First-principles data

Zr5Ta3Co2Ni2 (Cm) by DFT (r2SCAN) => mean Ta–neighbor distance (15 nearest neighbors) 3.068 angstrom, mean Zr–neighbor distance (15 nearest neighbors) 3.087 angstrom